Simulation summary

We ran r2SCAN+rVV10 on Gd-substituted wurtzite Ga0.75Sc0.25N (12.5% cation-site substitution) (fully relaxed Ga30Sc12Gd6N48 supercell, one special quasi-random structure) (remark: not checked against measurements) and found that its lattice constant a is 3.366 Å and its lattice constant c is 5.207 Å.
When an ordinary carbon-carbon bond near the boundary between SiO2 and the polar faces of the 4H polytype of SiC (model 4) (1.1 Å from the SiO2/4H-SiC(0001) Si-face interface (interface 1), on the 4H-SiC side) is calculated with r2SCAN meta-GGA (remark: one site in one model; a metastable level in HSE06; the defect moves or rebonds away from this site; the same calculation in HSE06 missed its lab check), the transition level above valence band of 4H-SiC (+2/+1) is 0.67 eV.
We ran HSE06-D3(BJ)//r2SCAN+rVV10 on the reaction SiH4(g) + Cl* → H* + SiH3Cl(g) (exchange with a surface group; the two bonds swap partners) at a surface Ge atom next to Si on Cl-terminated Si(001)-(2×1) (A = 2.36 nm² per surface cell) (remark: not checked against measurements; other bonds change too) and found that its activation barrier (from the adsorbed state) is 1.34 eV, its transition-state energy (relative to the separated reactants) is 1.16 eV and its reverse barrier (from the adsorbed products) is 1.36 eV.
When the sublimation Cu2(C10H21N2O)2(s) → Cu2(C10H21N2O)2(g) (C10H21N2O has SMILES CC(C)N=C([N-]C(C)C)OC(C)C) (type: molecular crystal, space group: P21/c, Z (primitive): 4, model: ordered (actual crystal disordered)) is calculated with rev-vdW-DF2 (remark: this method missed its lab check on differences between like compounds; this functional's sublimation energies depend on the pseudopotentials), the static sublimation energy (no vibrations) is 146.4 kJ/mol, the sublimation enthalpy at 298 K (estimated as the static energy minus 2RT) is 141.4 kJ/mol, the energy to separate the crystal into unrelaxed molecules is 159.3 kJ/mol and the energy change of a free molecule on relaxing from its shape in the crystal is -12.9 kJ/mol.
When a freestanding (110)-oriented monoclinic HfO2 (P21/c) thin film with a thickness of 5 cation layers (unpassivated) is calculated with PBEsol in Quantum ESPRESSO on r2SCAN+rVV10 geometries (remark: not checked against measurements), the surface energy (mean of both faces) is 1.75 J/m².
When [Ga(C6H4O2)(H2O)4]⁺(aq) (octahedral, singlet, ligand bound by 2 phenolic O; ligand, in any protonation state: catecholate) is calculated with B3LYP-D4/C-PCM with no outer waters, the O-H bond length of the most positive H is 0.973 Å, the zero-point energy is 492.6 kJ/mol and the coordination number of Ga is 6.
When the gas-phase EI fragmentation SbOCl3 + e⁻ → [SbOCl2]⁺ (rearrangement ion) + Cl + 2e⁻ is calculated with CCSD(T)//ωB97X-D3(BJ) (remark: not checked against measurements), the thermochemical threshold energy at 0 K is 12.14 eV.
We ran r2SCAN+rVV10 on the reaction [C4H7O2]* + Ru(tmm)(CO)3 → [C4H7O2]Ru(tmm)(CO)2* + CO (Ru(tmm)(CO)3 = tricarbonyl(trimethylenemethane)ruthenium) at a full inhibitor layer of butanoic acid (bound by nPrCOOH + OH* → C4H7O2* + H2O; 0.7 per nm²) on methylated amorphous SiO2 (a model of SiOCH), with 2.8 Si-CH3 and 1.4 OH per nm² (1.45 nm² cell) (remark: not checked against measurements; one patch of a glass that a learned potential made; the slab may have a lower form) and found that its reaction energy (from the separated reactants to the adsorbed products) is 0.94 eV and its reaction energy (from the separated reactants to the separated products) is 1.12 eV.